DFT results

Q: What does DFT-r2SCAN give for Na2La2Mn2AlO10 [I4/mmm] (remark: the magnetic order is undecided)?
A: The net moment is 0.3 μB per atom.